First-principles data

With optB88-vdW, we obtain for L12 Ni3Sn (-1% biaxial strain in the (001) plane) (remark: doubtful: the average over energy may be far from the value at the Fermi level itself, and can even change the other way) a D(E) averaged from about 0.2 eV below to about 0.2 eV above EF of 0.719 states/eV per atom. With DFT-PBEsol, we obtain for gold zirconium phosphide (AuZrP2) [No. 129] a D(E) averaged from about 0.2 eV below to about 0.2 eV above EF of 0.383 states/eV per atom. With DFT (LDA), we obtain for intermetallic CrPt4Au3 [No. 139] a D(E) averaged from about 0.2 eV below to about 0.2 eV above EF of 0.819 states/eV per atom, a spin polarization ratio near the Fermi energy of 27.83 % and a max. atomic spin moment ms of 2.490 μB. Calculations on Hf2NbS3Te3 [P3m1] (-1% biaxial strain in the (0001) plane) with DFT (LDA) yield a D(E) averaged from about 0.2 eV below to about 0.2 eV above EF of 0.502 states/eV per atom.